Q: What does r²SCAN+D4 give for hexagonal Ge$_{2}$Sb$_{2}$TeSe$_{4}$?
A: The density is 5.93 g/cm³ and the energy above competing phases is 54 meV/atom.

Task: estimate the r²SCAN result for Rb$_{2}$ZnH$_{4}$ (Pnma).
Answer: density 3.10 g/cm³, energy above competing phases -45 meV/atom and cohesive energy 2.08 eV/atom